DFT results

[r²SCAN] PtNiYLa (space group #38): field gradient Vzz (Pt) = -24.3 ×10²¹ V/m², field gradient's asymmetry (Pt) = 0.19
[r²SCAN] AuPd2Se3 (space group #164): field gradient Vzz (Au) = -6.65 ×10²¹ V/m², field gradient's asymmetry (Au) = 0.00, quadrupole coupling size (Au) = 87.9 MHz, highest NQR line (Au) = 44.0 MHz
[r²SCAN] AuCuIrMg3Y3 (space group #174): field gradient Vzz (Au) = 15.3 ×10²¹ V/m², field gradient's asymmetry (Au) = 0.00, quadrupole coupling size (Au) = 202 MHz, highest NQR line (Au) = 101 MHz
[r²SCAN] CaAuZnSi2 (space group I-4m2): field gradient Vzz (Si) = -0.71 ×10²¹ V/m², field gradient's asymmetry (Si) = 0.19
[r²SCAN] IrTbSi (space group #62): field gradient Vzz (Ir) = -13.8 ×10²¹ V/m², field gradient's asymmetry (Ir) = 0.97, quadrupole coupling size (Ir) = 272 MHz, highest NQR line (Ir) = 156 MHz
[r²SCAN+rVV10] PuAuTlSe3 (space group #63): field gradient Vzz (Au) = -15.6 ×10²¹ V/m², field gradient's asymmetry (Au) = 0.26, quadrupole coupling size (Au) = 206 MHz, highest NQR line (Au) = 104 MHz
[r²SCAN] AlCa2Ba (space group #123): field gradient Vzz (Al) = -1.05 ×10²¹ V/m², quadrupole coupling size (Al) = 3.74 MHz, highest NQR line (Al) = 1.12 MHz
[r²SCAN] SnSr4P (space group #123): field gradient Vzz (P) = -0.03 ×10²¹ V/m²